crystal  space group  system  method  electronic density of states near the Fermi level (within about 0.4 eV) [states/eV per atom]
Ge3Ir6SiY  P-6m2  neutral V_Ir defect (12-fold site), 33 atoms/cell  optB88-vdW  0.375
SrPt4ZnSb  P-1  neutral Pt interstitial, 42-atom cell  HISS  0.215
Mo7Ag  P4/mmm  neutral Mo-on-Ag antisite, 32-atom cell  HSE06  0.596
CuHfPt6  P4/mmm  Zn_Cu defect, 1/4 substitution  PBEsol  0.733